Computed values

Task: estimate the RPBE-D3//r2SCAN+rVV10 result for 1,3-dimethylimidazol-2-ylidene adsorbed on hydroxylated anatase TiO2(001), with 4.7 terminal OH per nm² (molecularly adsorbed at 0.78 per nm²) (remark: not checked against measurements; the real surface's reconstruction is left out; at best metastable, as a reacted form is lower in r2SCAN+rVV10).
Answer: adsorption energy (negative if bound) -1.44 eV

Task: estimate the B3LYP-D4/C-PCM result for the intermediate in the aqueous cleavage of the Si-Br bond of SiH3-Br by HF (3 further explicit waters, etchant at 1 mol/L, associative path; at this point: adduct).
Answer: d(Si–Br) for the bond to the leaving group 2.821 Å, Si-F bond length (entering group) 1.723 Å and entering group–reaction centre–leaving group bond angle 180 degrees

Task: estimate the rev-vdW-DF2 result for Co(tmeda)Cl2 adsorbed on Al/Co-terminated CoAl(110) (tmeda: tetramethylethylenediamine) (remark: some starts fell apart, so it may be short-lived).
Answer: r(C–C) within the adsorbate 1.51 Å and max. Co-Cl bond length (adsorbate) 2.38 Å

Task: estimate the PBE0-D3(BJ)/SMD//B3LYP-D4 result for the aqueous cleavage of the Si-O bond of Si(OH)2-O in the ring Si(OH)2O(Si(OH)2O)2 (a cluster model of strained SiO2) by water (helped by H3PO4) (3 further explicit waters, etchant at 1 mol/L, associative path) (remark: this method missed its lab check; the change with temperature is unreliable).
Answer: log10 of the pseudo-first-order Eyring rate constant per bond in s⁻¹ at 80 °C and 1 mol/L etchant 1.2 and log10 of the pseudo-first-order Eyring rate constant per bond in s⁻¹ at 160 °C and 1 mol/L etchant 1.0

Task: estimate the B2GP-PLYP-D3(BJ)//ωB97X-D3(BJ) result for the gas-phase dissociative ionization e⁻ + AlMe2(iPr) → AlMe(iPr)⁺ + CH3 + 2 e⁻ (remark: not checked against measurements).
Answer: thermodynamic energy threshold E_thr at 0 K 9.43 eV

Q: What does r2SCAN+rVV10 give for a surface Mo atom (bonded to H, O and 10 Mo, and to Br of the adsorbate; 1.1 Å below the adsorbate-free surface's top heavy atom) beside reacted HBr (split into Br (on Mo) and H (on Mo)) on Mo(110) with half a monolayer of O adsorbed at three-fold hollows in a (2×1) pattern (at a coverage of 0.89/nm²) (remark: other products may be lower)?
A: The Mo–H bond length is 2.08 Å, the Mo–O bond length is 2.09 Å, the lower end of the Mo–Mo bond-length range is 2.67 Å, the maximum bond distance r_max(Mo–Mo) is 3.20 Å and the Mo–Br bond length to the adsorbate is 2.64 Å.

Q: What does PBEsol on rescaled r2SCAN geometries give for an isolated 2.34 nm thick (010) slab of orthorhombic NiSi (Pnma, #62) ([001] transport, 14 ML slab, 300 K) (remark: not checked against measurements)?
A: The ballistic conductance per width G/W at -0.2 eV relative to the Fermi level is 11.8 G₀/nm, the ballistic conductance per width G/W at -0.1 eV relative to the Fermi level is 12.4 G₀/nm, the ballistic conductance per width G/W at +0.1 eV relative to the Fermi level is 12.6 G₀/nm and the ballistic conductance per width G/W at +0.2 eV relative to the Fermi level is 13.7 G₀/nm.

Task: estimate the r2SCAN-D4//ωB97X-D3(BJ) result for the gas-phase dissociative electron attachment e⁻ + Mo(NtBu)2(OH) → Mo(NtBu)2⁻ + OH (remark: not checked against measurements).
Answer: thermodynamic energy threshold E_thr at 0 K 3.52 eV

Task: estimate the PBEsol on HSE06 geometries result for a Pt substitutional on Si in low quartz (SiO2) (charge +1, spin 1/2, about C2 symmetry, nucleus: Si with 4 O at 1.59 to 1.68 Å, 3.13 Å from the atom with the most spin, mean of 2 alike) (remark: the ground state is unsure).
Answer: net spin within the atom's Voronoi cell 0.001 electrons

Q: What does LAK on r2SCAN geometries give for an O atom (bonded to 1 In, 1 Ga and 1 Zn; 3.29 Å from the defect) at an O vacancy (charge +2; the missing O was bonded to 1 In and 2 Zn; nearest metals In at 2.3 Å, Zn at 2.6 Å, Zn at 2.9 Å, Zn at 2.9 Å and Zn at 3.1 Å) in amorphous multicomponent oxide with In, Ga and Zn cations in a mole ratio of 1:3:6 (remark: such values missed their lab check; a learned potential made the glass)?
A: The ¹⁷O QCC (C_Q) is 5.20 MHz.

Q: What does HSE06 on r2SCAN geometries give for the extrinsic stacking fault on (111) in AlN (F-43m) (repeated every 48 Å)?
A: The calculated BGN is 0.128 eV, the valence band edge shift with respect to the perfect crystal is 0.125 eV, the CBM shift relative to the perfect crystal is -0.003 eV and the calculated bandgap of the fault-free crystal is 4.544 eV.

Q: What does r2SCAN+rVV10 give for a 5-layer stack of BN in Ab Ca Bc Ca Ab stacking (stacking notation starts at the bottom, capitals mark anions) (remark: not checked against measurements)?
A: The vacuum-aligned CBM at M (top-side vacuum reference) is -1.079 eV, the layer-projected weight of the conduction band minimum (CBM) on layer 1 from the bottom is 16 %, the layer-projected weight of the conduction band minimum (CBM) on layer 2 from the bottom is 22 %, the layer-projected weight of the conduction band minimum (CBM) on layer 3 from the bottom is 24 %, the layer-projected weight of the conduction band minimum (CBM) on layer 4 from the bottom is 22 % and the layer-projected weight of the conduction band minimum (CBM) on layer 5 from the bottom is 16 %.

Task: estimate the r2SCAN+rVV10//rev-vdW-DF2 result for the dissociation of MoO(OH)* into MoO* and OH* on Mo/N-terminated β-Mo2N(001) (remark: the same calculation in rev-vdW-DF2 missed its lab check).
Answer: barrier height from the adsorbed reactant to the transition state 1.56 eV

Q: What does PW6B95-D3(BJ)//ωB97X-D3(BJ) give for the oxidative addition reaction Ru(dmbd)(CO)2 + HCl → RuH(dmbd)Cl(CO)2 in the gas phase (dmbd: 2,3-dimethylbutadiene) (remark: the same calculation in ωB97M-V missed its lab check on activation energies; part of the path wasn't followed, so the barrier may be higher; one step's saddle wasn't found in DFT)?
A: The ΔH_TS (298 K, singlet, step 2 of 2, vs. separated reactants) is -23.5 kJ/mol.

Task: estimate the RPBE//rev-vdW-DF2 result for the splitting of surface-bound HCOOH into surface-bound CHOH and O on the ruthenium (0001) surface already carrying 1.9 ethylcyclopentadienyl ligands per square nanometer (lateral cell area: 1.59 nm²) (remark: not checked against measurements; an adsorbed state may be short-lived).
Answer: ΔE_rxn (species adsorbed separately) 0.29 eV

Q: What does hybrid DFT (HSE06) give for substitutional N_O in the a-HfO2-based stack between W(110) electrodes, O excess 6.2 nm⁻² (1.3 Å from the outermost electrode layer at interface 1, site with 1 Hf + 2 W nearest neighbours, areal density 8.8×10¹³ cm⁻²) (remark: one site in one model; not checked against measurements)?
A: The formation energy at the Fermi energy of the electrode, using N2 and O2 molecules as chemical potential references is 1.93 eV.